Calculated properties

bond scission of adsorbed BCl₃ that gives BCl₂* and Cl* on molybdenum (321) | optB88-vdW//rev-vdW-DF2 (remark: the same calculation in rev-vdW-DF2 missed its lab check; a reactant or product has no intact minimum) | activation barrier relative to the adsorbed reactant: 0.03 eV | TS energy vs. gas-phase reactant: -2.30 eV
bond scission of adsorbed CH₃C(C)CH₃ that gives CH₃C(C)CH₂* and H* on ruthenium (0001) | r²SCAN+rVV10//rev-vdW-DF2 (remark: the same calculation in rev-vdW-DF2 missed its lab check) | activation barrier relative to the adsorbed reactant: 0.73 eV